1. GeSiC2 (P3m1): r²SCAN density of states within about 0.4 eV of the Fermi level 0.162 states/eV per atom
2. BaSc2ZrO6 (P4/mmm): SevenNet-0+D3(BJ) (machine-learned potential) formation energy -3.02 eV per atom